r2SCAN+rVV10 with HSE06 band edges predicts that tin substituting for zinc in ordered Mg0.5Zn0.5Se in P-4m2 (atomically ordered alloy) (remark: the host's gap may be too narrow) has a transition level above valence band (+2/+1) of 1.20 eV, a transition level below conduction band (+2/+1) of 1.75 eV, a transition level above valence band (+1/0) of 1.59 eV and a transition level below conduction band (+1/0) of 1.35 eV. r2SCAN+rVV10 + SOC predicts that substitutional CH on the S site in freestanding single-layer 1T-ZrS2 (remark: one charge is never the lowest in HSE06 (negative U); such values missed their lab check) has a transition level above valence band (+1/0) of 0.82 eV, a transition level below conduction band (+1/0) of 0.68 eV, a transition level relative to the vacuum level (+1/0) of -5.94 eV, a transition level above valence band (0/-1) of 0.24 eV, a transition level below conduction band (0/-1) of 1.25 eV and a transition level relative to the vacuum level (0/-1) of -6.52 eV.